| crystal | case | method | remark | nearest N neighbour distance from the Ti solute [Å] | QTAIM charge of the Ti solute [e] | V_Vor(Ti solute) [Å3] |
|---|---|---|---|---|---|---|
| Ti substituting for Co at the coincidence interface of Si-terminated CoSi2(111) with N-terminated WC-type TaN(0001) | most stable site, one solute atom per 0.86 nm², matched at 7:12 surface cells, rotated by 10.9°, TaN strained by -2.2% and -2.2% | r2SCAN | an idealized interface, with no sites tried inside the TaN; a lower structure may exist; the clean interface may be only metastable | 1.89 | 1.69 | 12.5 |